{"compound": "PdCs2S2(0 1 0) slab", "space_group": "Immm, #71", "system": "film thickness 18.4 Å", "method": "HSE06", "ionization potential [eV]": 4.33}
{"compound": "InScS2", "system": "(11-20) slab, thickness t ≈ 7 Å (ordered-cell indices), Se substitution at the outermost S sites", "method": "HSE06", "ionization potential [eV]": 5.06}
{"compound": "InAl3P2Sb2", "space_group": "R3m", "system": "(11-20) surface, 10.5 Å film", "method": "N12-SX", "ionization potential [eV]": 5.25}
{"compound": "barium pyroselenite", "space_group": "C2/c, #15", "system": "freestanding sheet, 1-layer slab", "method": "TASK", "ionization potential [eV]": 6.50}